First-principles data

compound; symmetry; method; result
Tm5Re2O12; C2/m, #12; r²SCAN; site-projected moment m(Re), neglecting 4f moments 0.23 μB
NdCo4B; P6/mmm, #191; r²SCAN; site-projected moment m(B), neglecting 4f moments -0.08 μB
Rb2Ho2PaSe6; C2/m, #12; r²SCAN+rVV10; site-projected moment m(Pa), neglecting 4f moments 0.97 μB
Dy4CrGa12; Im-3m, #229; r²SCAN; "site-projected moment m(Dy), neglecting 4f moments -0.03 μB; site-projected moment m(Cr), neglecting 4f moments 3.12 μB"
Ho6FeSb2; P-62m, #189; r²SCAN+rVV10; site-projected moment m(Fe), neglecting 4f moments 2.57 μB
SmMnO3; Pnma, #62; r²SCAN+U; site-projected moment m(Mn), neglecting 4f moments 3.35 μB
perovskite-type TmRh3B; -; r²SCAN; site-projected moment m(Rh), neglecting 4f moments 0.16 μB
Ca3Er2PuN6; C2/m, #12; r²SCAN; site-projected moment m(Pu), neglecting 4f moments 2.34 μB
NdCo2As2; I4/mmm, #139; r²SCAN; site-projected moment m(Co), neglecting 4f moments 0.98 μB
Cs2Pr2PaS6; C2/m, #12; r²SCAN+rVV10; site-projected moment m(Pa), neglecting 4f moments 0.89 μB
Pm2MnCl8; C2/m; r²SCAN+U+rVV10; site-projected moment m(Mn), neglecting 4f moments 4.51 μB
HoFe4Al8; I4/mmm, #139; r²SCAN; "site-projected moment m(Ho), neglecting 4f moments -0.10 μB; site-projected moment m(Fe), neglecting 4f moments 1.99 μB"
PrScGe; I4/mmm, #139; r²SCAN; "site-projected moment m(Pr), neglecting 4f moments 0.26 μB; site-projected moment m(Sc), neglecting 4f moments 0.24 μB; site-projected moment m(Ge), neglecting 4f moments -0.06 μB"
PrCdTl; P6_3/mmc, #194; r²SCAN; site-projected moment m(Pr), neglecting 4f moments 0.14 μB
Sm5Pt2O12; C2/m; r²SCAN; site-projected moment m(Pt), neglecting 4f moments 0.18 μB
BaNd2CuO5; P4/mbm, #127; r²SCAN; site-projected moment m(Cu), neglecting 4f moments 0.61 μB
ErFe2Si2; I4/mmm, #139; r²SCAN; "site-projected moment m(Fe), neglecting 4f moments 2.57 μB; site-projected moment m(Si), neglecting 4f moments -0.06 μB"
Ca2ErUO6; R3; r²SCAN+U; site-projected moment m(U), neglecting 4f moments 0.90 μB